{"formula": "amorphous InGaZnO4 (cooled at 3 K/ps)", "case": "O atom (bonded to 1 Ga and 2 Zn; 3.08 Å from the defect) at an O vacancy (charge 0; the missing O was bonded to 1 In, 1 Ga and 2 Zn; nearest metals Ga at 1.7 Å, Zn at 1.7 Å, In at 2.6 Å, Zn at 2.8 Å and Ga at 3.7 Å)", "xc": "LAK on r2SCAN geometries", "remark": "such values missed their lab check; a learned potential made the glass", "¹⁷O quadrupolar coupling constant C_Q [MHz]": 4.43}